formula; space group; theory; onset of direct absorption at 1 per μm [eV]; computed onset above band gap [eV]; onset of direct absorption at 10 per μm [eV]; direct absorption at 589 nm [per μm]; efficiency of an ideal solar cell 0.5 μm thick by direct absorption [%]
LiMnO4·3H2O; P63mc, hexagonal; r²SCAN+rVV10 shifted to the HSE06 gap; 3.47; 0.01; 3.49; 0.00; 1.4
Ra3In2UO9; P-3m1, trigonal; r²SCAN shifted to the HSE06 gap; 3.89; 0.77; 4.65; 0.00; 1.0